| Compound | Symmetry | System | Theory | (0001) out-of-plane strain [%] |
|---|---|---|---|---|
| trigonal Ge2Si | P3m1 | (0001)-plane biaxial strain: -0.75% | r²SCAN | 0.246 |